DFT results

natisite-type Li₂TiSiO₅ by r2SCAN => stabilization energy due to electron self-trapping 1.03 eV, electron polaron level depth (E_CBM − ε_pol) 2.30 eV